Crystal & System & Theory & Remark & Result \\
\hline
bare Ru(0001) surface & bis(ethylcyclopentadienyl)ruthenium adsorbed on a full inhibitor layer of butyltrihydroxysilane (bound by Si(nBu)(OH)3 → SiC4H11O3* + ½ H2; 5.1 per nm²), 1.57 nm² cell, gas at 10 Pa & transition-state theory on optB88-vdW//r2SCAN+rVV10 & not checked against measurements; with estimated vibrations & log10 of the equilibrium fractional coverage by the intact molecule, ignoring reactions (250 °C) -6.8 \\
dimerized Si(100)-(2×1) slab bearing one NH$_2$ per dimer along one side of the row and one H per dimer along the other & reaction Si-H* + RuO4 → Si-(RuO4·H)*, 1.18 nm² cell & r2SCAN+rVV10 & this method missed its lab check on barriers; a lower path may exist & transition-state energy (relative to the separated reactants) -0.57 eV \\
amorphous SiO$_2$ with 4.1×10¹⁴ OH/cm² & reaction AlH3(NMe3) → AlH3* + NMe3 (AlH3(NMe3) = trihydrido(trimethylamine)aluminium) at a full inhibitor layer of (dimethylamino)trimethylsilane (bound by SiMe3(NMe2) + H* → SiC3H9* + C2H7N; 2.8 per nm²), 1.45 nm² cell, gas at 10 Pa & transition-state theory on optB88-vdW//r2SCAN+rVV10 & not checked against measurements; from a constrained structure, not a true saddle; one patch of a glass that a learned potential made; the products lie above the transition state; the slab has a lower form; with estimated vibrations & log10 of the net rate per site in s⁻¹, ignoring competing reactions (150 °C) -2.1; log10 of the net rate per site in s⁻¹, ignoring competing reactions (250 °C) -1.0; log10 of the net rate per site in s⁻¹, ignoring competing reactions (350 °C) -0.2 \\
a-HfO$_2$ (F coverage: 6.7 nm⁻²) & reaction Hf(MeCp)2Me(OMe) → Hf(MeCp)2(OMe)* + Me* (Hf(MeCp)2Me(OMe) = methoxo(methyl)bis(methylcyclopentadienyl)hafnium), 1.19 nm² cell, gas at 10 Pa & transition-state theory on rev-vdW-DF2//r2SCAN+rVV10 & this method missed its lab check on sticking probabilities; a lower path may exist; crowded by its periodic images; one patch of a glass that a learned potential made; the slab has a lower form & log10 of the rate constant of the reaction from the adsorbed state in s⁻¹ (250 °C) 5.1 \\
TiN(111), with a full layer of O in the places of the next N, and H on one O in three & reaction O-H* + Ru(tmm)(CO)3 → O-Ru(CO)3(tmm·H)* (Ru(tmm)(CO)3 = tricarbonyl(trimethylenemethane)ruthenium) at a full inhibitor layer of 3-hexyne (bound by hexyne + H* → C6H11*; 3.1 per nm²), less one molecule per cell,, 1.62 nm² cell, gas at 10 Pa & transition-state theory on rev-vdW-DF2//r2SCAN+rVV10 & not checked against measurements; from a constrained structure, not a true saddle; with estimated vibrations & log10 of the rate constant of the reaction from the adsorbed state in s⁻¹ (250 °C) -18.2 \\
OH/H-terminated Si$_{0.5}$Ge$_{0.5}$(100) (Si-OH and Ge-H on every dimer, alternating from side to side along the row) & reaction Ru(tmm)(CO)3 → Ru(tmm)(CO)2* + CO (Ru(tmm)(CO)3 = tricarbonyl(trimethylenemethane)ruthenium) at a full inhibitor layer of (dimethylamino)trimethylsilane (bound by SiMe3(NMe2) + H* → SiC3H9* + C2H7N; 3.3 per nm²), less one molecule per cell,, 1.22 nm² cell, gas at 10 Pa & transition-state theory on r2SCAN+rVV10 & not checked against measurements; a spectator ligand has slipped on or left its metal; from a constrained structure, not a true saddle; one random arrangement of the alloy; the constraint may raise the top; the true top may be higher; with estimated vibrations & Arrhenius activation energy of the reaction from the adsorbed state (250 °C) 2.02 eV; log10 of the prefactor of the reaction from the adsorbed state in s⁻¹ (250 °C) 12.0; log10 of the rate constant of the reaction from the adsorbed state in s⁻¹ (250 °C) -7.4; log10 of the reaction probability per collision (250 °C) -20.6 \\
disordered RuO$_2$ layer on Ru(0001), with 3.8 OH per nm² (a model of ruthenium's native oxide) & reaction C4H9S* → C4H8 + S* + H* at a full inhibitor layer of butanethiol (bound by BuSH + OH* → C4H9S* + H2O; 3.8 per nm²), 1.57 nm² cell & transition-state theory on r2SCAN+rVV10 & this method missed its lab check on layers' densities and losses; its electronic state is in doubt; one patch of a glass that a learned potential made & Arrhenius activation energy of the forward reaction (250 °C) 1.45 eV; log10 of the prefactor of the forward reaction in s⁻¹ (250 °C) 13.3; log10 of the rate constant of the forward reaction in s⁻¹ (250 °C) -0.7; log10 of the reverse rate constant in s⁻¹ (250 °C) 6.7 \\
wurtzite CoO(0001) with 5.7 bridging OH per nm² (a model of native cobalt oxide) & reaction C2H5O* + H2 → EtOH + H* at a full inhibitor layer of ethanol (bound by EtOH + OH* → C2H5O* + H2O; 5.7 per nm²), 1.40 nm² cell, gas at 10 Pa & transition-state theory on HSE06-D3(BJ)//r2SCAN+rVV10 & r2SCAN+rVV10 missed its lab check on layers' densities and losses; the reference surface relaxed to a lower form & log10 of the reverse rate constant in s⁻¹ (250 °C) 11.0; Arrhenius activation energy of desorption of the gaseous product (250 °C) 0.79 eV; log10 of the rate constant of desorption of the gaseous product in s⁻¹ (250 °C) 10.1; log10 of the reaction probability per collision (250 °C) -9.3 \\
bare Cu(111) surface & reaction [C4H10O3Si]H* + RuO4 → [C4H10O3Si]ORuO2(OH)* at a full inhibitor layer of butyltrihydroxysilane (bound by Si(nBu)(OH)3 → SiC4H11O3* + ½ H2; 5.4 per nm²), 1.48 nm² cell & r2SCAN+rVV10 & the reference layer relaxed to a lower form & reacting H-O distance at the transition state 1.12 Å; reacting C-O distance at the transition state 2.45 Å; reacting C-H distance at the transition state 1.48 Å \\
bare Co(0001) surface & reaction Ru(cymene)(chd) → Ru(cymene)* + chd* (Ru(cymene)(chd) = (1,3-cyclohexadiene)(p-cymene)ruthenium), 1.47 nm² cell & RPBE//r2SCAN+rVV10 & not checked against measurements & reaction energy (from the separated reactants to the adsorbed products, with the surface annealed) 0.07 eV \\
bare Mo(110) surface & reaction HfCp2Me2 → Hf(C5H5)2Me* + Me* (HfCp2Me2 = bis(cyclopentadienyl)dimethylhafnium), 1.12 nm² cell & rev-vdW-DF2//r2SCAN+rVV10 & not checked against measurements; other bonds change too & reaction energy (from the separated reactants to the adsorbed products) -2.03 eV \\
pristine Si–Co–Si trilayer-terminated CoSi$_2$(111) & reaction HfCl4 → HfCl3* + Cl* at a full inhibitor layer of (dimethylamino)trimethylsilane (bound by SiMe3(NMe2) → SiC5H14N* + H*; 2.7 per nm²), less one molecule per cell,, 1.10 nm² cell & optB88-vdW//r2SCAN+rVV10 & not checked against measurements; the top may be a constrained point on the way into the layer & transition-state energy (relative to the separated reactants) -0.66 eV; shift of the transition-state energy by the inhibitor (inhibited less uninhibited surface, each at its best site) 0.17 eV \\
hydroxylated ($\bar{1}$11) surface of monoclinic ZrO$_2$, with 4.5 bridging OH groups per nm² & MoCl5 adsorbed on a full inhibitor layer of trimethoxy(propyl)silane (bound by Si(nPr)(OMe)3 + H* → SiC5H13O2* + CH4O; 2.3 per nm²), less one molecule per cell,, 1.33 nm² cell & transition-state theory on rev-vdW-DF2//r2SCAN+rVV10 & not checked against measurements; with estimated vibrations & Arrhenius activation energy of molecular desorption (400 °C) 1.14 eV; log10 of the rate constant of molecular desorption in s⁻¹ (250 °C) 6.7; log10 of the rate constant of molecular desorption in s⁻¹ (400 °C) 9.2; log10 of the rate constant of molecular desorption in s⁻¹ (550 °C) 10.7 \\
a-Si$_3$N$_4$ slab terminated by NH$_2$ (4.3 nm⁻²) and NH (4.3 nm⁻²) & reaction C11H19O2* + H2O → Hthd + OH* at a full inhibitor layer of 2,2,6,6-tetramethyl-3,5-heptanedione (enol) (bound by Hthd + NH2* → C11H19O2* + NH3; 1.7 per nm²), 1.16 nm² cell & HSE06-D3(BJ)//r2SCAN+rVV10 & r2SCAN+rVV10 missed its lab check on layers' densities and losses; its edge-sharing tetrahedra may be unusually reactive; one patch of a glass that a learned potential made; the slab has a lower form & transition-state energy (relative to the separated reactants) 0.66 eV; reaction energy (from the separated reactants to the separated products) 0.18 eV \\
bare Pt(111) & HfCl4 adsorbed on a full inhibitor layer of pyridine (bound by pyridine → C5H4N* + ½ H2; 4.2 per nm²), less one molecule per cell,, 1.67 nm² cell & transition-state theory on rev-vdW-DF2//r2SCAN+rVV10 & not checked against measurements; it binds more strongly between the inhibitors; rates may be too high at low temperature; with estimated vibrations & Arrhenius activation energy of molecular desorption (250 °C) 0.63 eV; log10 of the rate constant of molecular desorption in s⁻¹ (150 °C) 9.7; log10 of the rate constant of molecular desorption in s⁻¹ (250 °C) 11.1; log10 of the rate constant of molecular desorption in s⁻¹ (350 °C) 12.1 \\
amorphous InGaZnO$_4$ with 6.9×10¹⁴ OH/cm² & reaction O-H* + MoOCl4 → O-MoOCl3* + HCl, 1.16 nm² cell & HSE06-D3(BJ)//r2SCAN+rVV10 & not checked against measurements; one patch of a glass that a learned potential made; other bonds change too; the slab has a lower form & reaction energy (from the separated reactants to the separated products) -1.71 eV \\